Formula  Space group  System  Theory  Lower vibrational energy ħω of P perpendicular to the migration path (host atoms fixed) [meV]  Higher vibrational energy ħω of P perpendicular to the migration path (host atoms fixed) [meV]
tungsten silicide  No. 139  phosphorus interstitial migration, kick-out of Si by P, highest saddle point for diffusion along [001], P coordinated by 2 Si and 2 W  r2SCAN  49  65